CsAl₂I₇ (Pnma, No. 62) by DFT (r2SCAN) -> G-modulus 3 GPa, Young's modulus E 7 GPa
Co₂GeS₄ (Pmn2₁, No. 31) by DFT (r2SCAN) -> G-modulus 26 GPa, Young's modulus E 65 GPa
NaLi₂TlCd₄Co₂S₈ (P3̄m1, No. 164) by DFT (r2SCAN) -> G-modulus 20 GPa, Young's modulus E 52 GPa
Mg₃₀CoAlO₃₂ (P4/mmm, No. 123) by r2SCAN+U -> G-modulus 131 GPa, Young's modulus E 313 GPa
TiMo₆S₈ (R3̄, No. 148) by DFT-PBEsol -> G-modulus 43 GPa, Young's modulus E 113 GPa
Ni₂Be₃B (P6₃/mmc, No. 194) by DFT (r2SCAN) -> G-modulus 143 GPa, Young's modulus E 348 GPa
Nb₂W₆Mn (P3̄m1, No. 164) by DFT (r2SCAN) -> G-modulus 111 GPa, Young's modulus E 288 GPa
CaAgBi (F4̄3m, No. 216) by r2SCAN+rVV10 -> G-modulus 26 GPa, Young's modulus E 68 GPa